We ran rev-vdW-DF2 on Ni in place of one Rh atom 2.2 Å below the Rh(111) surface and found that its vertical position of Ni above the clean surface's outermost atoms is -2.20 Å, its shift of Ni from its lattice site is 0.04 Å, its nearest-neighbor Ni–Rh distance is 2.64 Å, its partial charge on Ni from Bader analysis is 0.21 e and its maximum displacement of the host atoms is 0.06 Å.

We ran DFT-PBEsol on the band of the O-H stretch of weakly hydrogen-bonded OH bonded to Si (the lower in wavenumber of 2 such; one mode per cell) at the reacting site before the step O-HfCl3* + N2H4 → O-HfCl2(NHNH2)* + HCl (earlier: HfCl4 binds at O-H and loses Cl as HCl) on OH-terminated α-cristobalite SiO2(101) with 4.9 single Si-OH groups per nm² (slab model with a cell area of 1.6 nm²) (remark: such values missed their lab check in r2SCAN+rVV10) and found that its harmonic frequency is 3441 cm^-1.